Simulation summary

According to DFT (PBEsol), FePt$_{3}$Ni$_{4}$ intermetallic in Immm, No. 71 has an E$_{form}$ of -0.12 eV/atom.